{"compound": "thallium tungstate", "space_group": "C2", "method": "DFT (r2SCAN)", "self-trapping energy for holes [eV]": 0.76, "self-trapped hole (STH) level above Ev [eV]": 2.17}
{"compound": "In5O5(OH)Cl4", "space_group": "P21/m", "method": "optB86b-vdW", "ΔEf [eV per atom]": -1.50}
{"compound": "Mn2Fe2BAs2", "space_group": "I4/m", "method": "DFT (r2SCAN)", "energy of the lowest non-ferromagnetic order relative to the ferromagnetic state [meV per magnetic atom]": 86}
{"compound": "Mg3Hg4Te3", "space_group": "P-43n", "method": "r²SCAN+rVV10", "average volume per atom [A^3/atom]": 28.5}
{"compound": "Hf26Ta4W2C19N13", "space_group": "P4/mmm", "method": "DFT (r2SCAN)", "magnetic moment [Bohr magnetons per atom]": 0.00}
{"compound": "Bi2Ge2S5", "space_group": "P-3m1", "method": "r²SCAN+D4", "magnetic moment [Bohr magnetons per atom]": 0.00}
{"compound": "Bi12BO20", "space_group": "I23", "method": "DFT (r2SCAN)", "theoretical density [g/cm3]": 9.31, "energy above the convex hull of competing phases [meV/atom]": 42, "cohesive energy Ec [eV per atom]": 4.08, "N(EF) [per eV per atom]": 0.30}
{"compound": "ScHf3N(211) surface", "space_group": "Pmn21", "method": "DFT (r2SCAN)", "surface energy per unit area [J/m^2]": 1.88}
{"compound": "CaRhH3(100) surface", "space_group": "Pm-3m", "method": "DFT (r2SCAN)", "surface energy per unit area [J/m^2]": 1.33}
{"compound": "Mg7PtMo16O56", "space_group": "P1", "method": "hybrid DFT (HSE06)", "ΔEf [eV per atom]": -2.08}
{"compound": "Zr5Pd4CuSn5", "space_group": "Imm2", "method": "DFT (r2SCAN)", "average volume per atom [A^3/atom]": 21.1}
{"compound": "FeTiN2", "space_group": "I41/amd", "method": "DFT (r2SCAN)", "magnetic moment [Bohr magnetons per atom]": 0.00}